{"formula": "hexagonal caesium magnesium chloride(11-20) slab", "case": "film 7.4 angstroms in thickness", "xc": "PBE", "valence band maximum below the vacuum level [eV]": 6.78}
{"formula": "In2AsSb", "sg": "R3m", "case": "(11-20) surface, 6.7 Å film", "xc": "PBEsol", "valence band maximum below the vacuum level [eV]": 4.77}
{"formula": "α-cristobalite silicon(IV) oxide(1 0 0) slab", "case": "film 10.2 angstroms in thickness", "experimental value": "SiO2 (amorphous): ionisation energy 9.4 eV", "xc": "LDA", "valence band maximum below the vacuum level [eV]": 7.37}
{"formula": "α-SnO", "sg": "P4/nmm", "case": "sheet, 5 layers", "experimental value": "SnO (P4/nmm): ionisation energy 4.65 eV (film, p-type, measured in air, photoelectron spectroscopy in air)", "xc": "r2SCAN+D3(BJ)", "valence band maximum below the vacuum level [eV]": 4.28}
{"formula": "tin(IV) oxide (SnO2)", "case": "(100) film, approximately 7 Å thick, with S on the outermost O sites", "xc": "PBE", "valence band maximum below the vacuum level [eV]": 6.12}
{"formula": "In2GaSe3", "case": "sheet", "xc": "HSE06", "valence band maximum below the vacuum level [eV]": 6.13}
{"formula": "CrOCl", "case": "sheet", "xc": "PBE+U", "valence band maximum below the vacuum level [eV]": 6.53}
{"formula": "hexagonal cadmium(II) telluride(10-10) slab", "case": "film 4.0 angstroms in thickness", "experimental value": "CdTe (F-43m): ionisation energy 5.7 eV", "xc": "WC", "valence band maximum below the vacuum level [eV]": 5.44}
{"formula": "InAlS3", "sg": "Cm", "case": "sheet, 1 layer", "xc": "PBE+D3(BJ)", "remark": "doubtful", "valence band maximum below the vacuum level [eV]": 6.50}
{"formula": "SnGeC2", "case": "sheet", "xc": "HSE06@PBE", "valence band maximum below the vacuum level [eV]": 5.15}
{"formula": "monoclinic MgSnO2(0 1 0) slab", "sg": "P2_1/m", "case": "film 3.5 angstroms in thickness", "xc": "HSE06+D3(BJ)", "valence band maximum below the vacuum level [eV]": 5.35}
{"formula": "orthorhombic cadmium orthosilicate (Cd2SiO4)", "sg": "Pbam", "case": "(0 1 0) slab, film 9.7 angstroms in thickness", "xc": "r²SCAN", "valence band maximum below the vacuum level [eV]": 5.36}